{"compound": "cubic cadmium(II) telluride", "system": "K_i center", "method": "r²SCAN+rVV10", "Bader charge of the K atom in charge state +1 [e]": 0.70}